Simulation summary

| Crystal | Symmetry | Case | Functional | Remark | Result |
|---|---|---|---|---|---|
| monoclinic hafnia | - | Cd_Hf, net magnetization 1 μB (q = -1), 0 μB (q = -2) | r2SCAN + one-dimensional multiphonon theory with HSE06 coupling | one charge is never the lowest (negative U); the host also self-traps holes; from an extrapolated curve; other routes probably dominate; such values missed their lab check badly, and real capture can be far faster | hole capture cross section by direct multiphonon emission at 300 K for the defect in charge state -2 1.4e-15 cm² |
| 4H-SiC | P63mc | vacancy of C next to a vacancy of C, on the quasi-cubic site of C and the quasi-cubic site of C, net spin 1 μB at charge -1 and 0 μB at charge -2 | DD-r2SCAN + one-dimensional multiphonon theory with HSE06 coupling | such values missed their lab check badly, and real capture can be far faster | direct multiphonon-emission cross section for conduction-band electron capture at 300 K, q = -1 7.9e-17 cm² |